Computed values

Calculations on the gas-phase silylation YCp3 + SiH4 → Y(SiH3)Cp2 + CpH with transition-state theory with Eckart tunneling on ωB97M-V//ωB97X-D3(BJ) (remark: not checked against measurements) yield a decadic logarithm of the fraction of reactive collisions in the infinite-pressure limit at 100 °C of -22.8, a decadic logarithm of the fraction of reactive collisions in the infinite-pressure limit at 200 °C of -18.7, a decadic logarithm of the fraction of reactive collisions in the infinite-pressure limit at 300 °C of -16.1 and a decadic logarithm of the fraction of reactive collisions in the infinite-pressure limit at 400 °C of -14.2. With transition-state theory with Eckart tunneling on ωB97M-V//ωB97X-D3(BJ), we obtain for the abstraction Ta(CH₃)₃Cl₂(g) + NH₂(g) → Ta(CH₂)(CH₃)₂Cl₂(g) + NH₃(g) (remark: not checked against measurements) a decadic logarithm of the fraction of reactive collisions in the infinite-pressure limit at 100 °C of -7.3, a decadic logarithm of the fraction of reactive collisions in the infinite-pressure limit at 200 °C of -6.7, a decadic logarithm of the fraction of reactive collisions in the infinite-pressure limit at 300 °C of -6.3 and a decadic logarithm of the fraction of reactive collisions in the infinite-pressure limit at 400 °C of -5.9.